DFT results

Task: estimate the HSE06 result for PbLi2GeBr6 (R3).
Answer: calculated least direct gap 3.79 eV, calculated band gap with spin-orbit coupling 3.08 eV and calculated least direct gap with spin-orbit coupling 3.11 eV

Task: estimate the r2SCAN result for Zr3Rh2PtZn3 (P-62m).
Answer: states at the Fermi level per eV per atom of its element (Zr 4d) 1.17, states at the Fermi level per eV per atom of its element (Rh 4d) 0.37, states at the Fermi level per eV per atom of its element (Pt 5d) 0.18 and states at the Fermi level per eV per atom of its element (Zn 3d) 0.012